Simulation summary

We ran HSE06 on substitutional vanadium on the Hf site in m-HfO2 (charge -2, spin 3/2, about C1 symmetry, nucleus: V with 6 O at 2.04 to 2.29 Å, part of the defect and with the most spin) and found that its net unpaired spin inside the atomic Voronoi polyhedron is 2.697 electrons, its net s-electron spin within the atom's projector augmented-wave sphere is 0.013 electrons, its net p-electron spin within the atom's projector augmented-wave sphere is 0.014 electrons and its d-orbital spin population in the atom's PAW sphere is 2.609 electrons. When the dissociation step *Al(CH3)2Cl → *Al(CH3)Cl + *CH3 on the (110) facet of RuAl terminated by both Al and Ru is calculated with rev-vdW-DF2 (remark: this method puts whole depositions too far uphill), the reaction energy for separately adsorbed reactants and products is -0.22 eV. We ran optB88-vdW//rev-vdW-DF2 on the reaction Ni(CH2CHCH2)(Cp)* → Ni(Cp)* + CH2CHCH2* on Ni-terminated δ-Ni2Si(100) (axes b < a < c) precovered with 3.8 Cl per nm² (slab area 1.05 × 10⁻¹⁴ cm² per cell) (remark: the same calculation in rev-vdW-DF2 missed its lab check on clean surfaces' barriers; the barrier may be too high, as the path starts above the reactants' lowest state; the layer rearranges into a higher form than its reference, and a lower one may exist; the clean surface's value is doubtful) and found that its ΔEa,app (covered − clean), with gas-phase reference states is 1.08 eV. We ran HISS on substitutional Ta on the Hf site in ordered Hf0.5Zr0.5O2 (Pc) (net magnetization 0 μB (q = +1), 1 μB (q = 0)) and found that its mass-weighted atomic displacement between the relaxed +1 and 0 charge states is 1.55 amu^½ Å and its largest atomic displacement between the +1 and 0 charge states is 0.12 Å. We ran r²SCAN on an In atom (bonded to 5 O; 3.67 Å from the defect) at interstitial H (charge +1; as a hydroxyl; nearest metals Zn at 2.4 Å, In at 2.6 Å, In at 2.8 Å, In at 2.9 Å and In at 3.0 Å) in non-crystalline In-Zn oxide of metal composition In:Zn = 2:1 (remark: such values missed their lab check, which had only other elements; a learned potential made the glass; the structure isn't a minimum in HSE06) and found that its C_Q(¹¹⁵In) is -96 MHz and its quadrupolar asymmetry parameter ηQ is 0.73. We ran HSE06-D3(BJ)//r2SCAN+rVV10 on the reaction O-Zr(C5H5)(NMe2)2* + H2O → O-Zr(C5H5)(NMe2)(OH)* + HNMe2 (co-reactant's ligand exchange; following O-H* + ZrCp(NMe2)3 → O-Zr(C5H5)(NMe2)2* + HNMe2; the grafted Zr is bonded to two O of the surface) on amorphous InGaZnO4 with 6.9 OH per nm² (1.16 nm² cell) (remark: r2SCAN+rVV10 missed its lab check on barriers; a higher saddle may lie on the way; a lower path may exist; one patch of a glass that a learned potential made; the saddle may be that of another motion) and found that its activation energy from the adsorbed state is 0.79 eV, its saddle-point energy relative to the separated reactants is -0.13 eV and its backward barrier from the adsorbed products is 0.92 eV. When an O atom (bonded to 2 Ga and 1 Zn; 3.21 Å from the defect) at an O vacancy (charge 0; the missing O was bonded to 3 Ga; nearest metals Ga at 1.3 Å, Ga at 1.4 Å, Ga at 3.0 Å, Ga at 3.2 Å and Ga at 3.5 Å) in non-crystalline Ga-Zn oxide of metal composition Ga:Zn = 5:1 is calculated with LAK on r2SCAN geometries (remark: such values missed their lab check; a learned potential made the glass; includes a lasting rearrangement of the glass; the sign means little, as η is near 1), the ¹⁷O quadrupole coupling constant (C_Q) is 5.15 MHz. We ran r²SCAN on a gallium–phosphorus divacancy in 3C-GaP (charge 0, atom: Ga with 3 P at 2.29 to 2.31 Å, 2.9 Å from the defect) and found that its QTAIM atomic charge of Ga in the ground state is 0.75 e and its Bader charge difference Δq of Ga (defective minus pristine crystal) is -0.05 e. When substitutional Na on the Si site in zircon (ZrSiO4) is calculated with DD-RSH-CAM (remark: this charge state isn't settled), the nearest-neighbour Na–O distance, charge state +3 is 2.15 Å, the sodium displacement from the lattice site in the +3 charge state is 1.69 Å, the nearest-neighbour Na–O distance, charge state +1 is 2.00 Å, the sodium displacement from the lattice site in the +1 charge state is 1.50 Å, the nearest-neighbour Na–O distance, charge state 0 is 1.97 Å and the sodium displacement from the lattice site in the 0 charge state is 1.45 Å. When a Hf atom (bonded to 1 H at 1.90 Å and 7 O at 2.02 to 2.54 Å; bonded to the added H; 0.8 Å into the orthorhombic Hf0.5Zr0.5O2 from the interface) at an O vacancy with added 2 H (charge 0; 0.9 Å into the orthorhombic Hf0.5Zr0.5O2 from the interface) in a stack of o-Hf0.5Zr0.5O2(100) on a-SiO2 is calculated with r2SCAN ΔSCF on HSE06 geometries (remark: atoms' shifts narrowly missed their lab check; one small model of the interface; the alloy is an ordered stand-in; the frozen core made Hf's shifts 21% too large in test molecules), the XPS binding-energy shift of Hf 4f from the same atom's defect-free value is 0.05 eV. We ran PBEsol ΔSCF on r2SCAN+rVV10 geometries on a surface Pd atom (bonded to 9 Pd, and to O of the adsorbate; 0.1 Å above the adsorbate-free surface's top heavy atom) beside intact adsorbed MeOH on clean Pd(111) (at a coverage of 0.95/nm²) and found that its Pd 3d5/2 binding energy (referenced to the Fermi level, calibrated to one measured line) is 334.96 eV and its binding energy offset of the palladium 3d5/2 photoemission peak from the substrate's own peak is -0.13 eV. We ran PBEsol on r2SCAN geometries on Si-for-Ni substitution in amorphous Ni50Zr50 (averaged over sites) (remark: not checked against measurements; a learned potential made the glass; only 2 sites gave a value; sites were chosen for an easy hop of the host's atom) and found that its E_bind to an adjacent Ni vacancy (> 0 for attraction) is 0.07 eV and its vacancy exchange barrier with a neighboring Ni vacancy is 0.74 eV. We ran rev-vdW-DF2//r2SCAN+rVV10 on the reaction 1/2 H2(g) → H(surface) on Ru(10-10) + 4.4 H/nm² (adsorbed on the bare surface) (periodic surface cell, 0.92 nm² in area) (remark: r2SCAN+rVV10 missed its lab check; its electronic state is in doubt; r2SCAN+rVV10's magnetism here may be an artefact) and found that its integral reaction energy at this coverage, averaged from zero coverage is -0.56 eV and its mean reaction energy between 2.2 nm⁻² and this coverage is -0.57 eV. We ran rev-vdW-DF2 on the decomposition step of surface-bound cyclic CCCHCHCH to cyclic CCCCHCH plus adsorbed H on Si/Ti-terminated Ti5Si3(0001) (remark: this method missed its lab check; the program warned about an electronic state) and found that its activation energy from the adsorbed reactant is 1.29 eV. When an In atom (bonded to 7 O; 3.62 Å from the defect) at an O vacancy (charge 0; the missing O was bonded to 3 In and 1 Zn; nearest metals In at 2.0 Å, In at 2.2 Å, In at 2.5 Å, Zn at 3.3 Å and In at 3.5 Å) in non-crystalline In-Zn oxide of metal composition In:Zn = 5:1 is calculated with r²SCAN (remark: not checked against measurements; a learned potential made the glass; it may ionize in a larger cell; with the core hole its sign may differ), the In 1s binding energy shift without final-state effects, relative to the In average in the defect-free film is -0.17 eV and the In 1s BE shift (initial state only, same atom, defective minus pristine) is 0.01 eV. We ran PBEsol on Ca/Zr co-substituted wurtzite GaN with cation-site fractions of 8.33% Ca and 8.33% Zr ((0001)-oriented film at 0% epitaxial strain, biaxial, one Ga40Ca4Zr4N48 special quasirandom structure, uniform switching through the hexagonal layered (h-BN-type) phase) (remark: the same calculation in r2SCAN+rVV10 missed its lab check; real films switch at far lower fields) and found that its forward intrinsic coercive field (maximum-slope estimate from the switching path) is 32.9 MV/cm and its intrinsic Ec from the steepest slope of the path (backward) is 32.0 MV/cm. When gas-phase ligand exchange between RuOF4 and SiH2Cl2 to form RuH(O)F3 and SiHCl2F is calculated with PBE0-D3(BJ)//ωB97X-D3(BJ) (remark: not checked against measurements), the H(TS) − H(separated reactants) at 298 K on the singlet (S = 0) surface is 45.5 kJ/mol. We ran r²SCAN on a Ga atom (bonded to 4 O; 3.20 Å from the defect) at an O vacancy holding one H (charge -1; as H on metal; the missing O was bonded to 2 In and 1 Ga; nearest metals In at 1.8 Å, In at 1.8 Å, Ga at 2.1 Å, In at 3.1 Å and Ga at 3.2 Å) in amorphous In-Ga-Zn oxide (In:Ga:Zn = 4:2:3) (remark: not checked against measurements; a learned potential made the glass; it may ionize in a larger cell; metals trap two of the electrons, and in HSE06 such forms are almost never as stable as charge +1; without the cell's charged background, about 0.2 eV higher per unit of positive charge; with the core hole its sign may differ) and found that its Ga 1s binding energy shift without final-state effects, relative to the Ga average in the defect-free film is -0.12 eV and its Ga 1s BE shift (initial state only, same atom, defective minus pristine) is 0.00 eV. We ran DD-RSH-CAM on interstitial Pd in zinc-blende BP (F-43m) and found that its nearest-neighbour Pd–B distance, charge state +1 is 1.99 Å and its nearest-neighbour Pd–B distance, charge state 0 is 2.05 Å. We ran HSE06 on r2SCAN geometries on Si-doped cubic BN (F-43m) with 1.56% of the B sites substituted (1.3×10²¹ cm⁻³) (periodically doped with neutral impurities, r2SCAN cell parameters from before doping, excluding SOC) (remark: this method missed its lab check) and found that its theoretical doping-induced change in the separation of the host-like conduction and valence band edges is -0.179 eV. We ran r2SCAN on r2SCAN+rVV10 geometries on the adsorbed product of the step O-H* + (O)2Zr(NMe2)2* → (O)3Zr(NMe2)* + HNMe2 (earlier: Zr(NMe2)4 binds at O-H and loses NMe2 as HNMe2, then the grafted group loses NMe2 as HNMe2 to another O-H) on SiO2 (amorphous, 4.1 surface OH per nm²) (at a coverage of 0.69/nm²) (remark: one small patch, and a learned potential made the glass; the surface is metastable, as it has a lower form; the product may have lower forms) and found that its adsorbate-induced vacuum level shift relative to the adsorbate-free surface is -0.52 eV. When the reaction Ti(N(CH3)2)2Cl2* → Ti(CH3NCH2)(N(CH3)2)Cl2* + H* on Al-terminated γ-TiAl(110) precovered with 7.3 Cl per nm² (slab area 1.37 × 10⁻¹⁴ cm² per cell) is calculated with harmonic transition-state theory on RPBE//rev-vdW-DF2 (remark: the surface itself rearranges; the layer rearranges into a lower form than its reference; the layer has a lower arrangement that the search missed; the barrier may be too high, as the path starts above the reactants' lowest state; counts from the reactant's rearranged layer; the top may be too high, as its layer is in a higher form than the reactant's; the search may have missed a lower arrangement of the layer; may include a further rebuilding of the surface; the layer is metastable; the barrier may be too low, as DFT didn't follow the whole path; may be too fast, as any rise to the separated fragments isn't counted; the reactant is unbound in this method, so this means little), the 200 °C forward rate constant, log10(k/s⁻¹) is -18.8, the 300 °C forward rate constant, log10(k/s⁻¹) is -14.0 and the 400 °C forward rate constant, log10(k/s⁻¹) is -10.5. We ran optB86b-vdW on r2SCAN geometries on substitutional W on the Nb site in NbAl3 (I4/mmm) (chemical-potential range limited by precipitation of the pure elements or by vacancies forming spontaneously, without other compounds as competing phases) (remark: not checked against measurements) and found that its solution energy of W under Nb-rich conditions, relative to bulk W is 1.04 eV and its solution energy of W under Al-rich conditions, relative to bulk W is -0.64 eV. We ran LAK on r2SCAN geometries on a Ga atom (bonded to 4 O; 3.86 Å from the defect) at an O vacancy with one H 3.4 Å away (charge -1; as H on metal; the missing O was bonded to 2 In, 1 Ga and 1 Zn; the metals nearest to the vacant site are In at 1.5 Å, In at 1.8 Å, In at 2.6 Å, In at 2.8 Å and Ga at 3.4 Å) in amorphous In-Ga-Zn-O (In:Ga:Zn = 2:3:1) (remark: such values missed their lab check; a learned potential made the glass; metals trap two of the electrons, and in HSE06 such forms are almost never as stable as charge +1) and found that its C_Q(⁷¹Ga) is -19.5 MHz.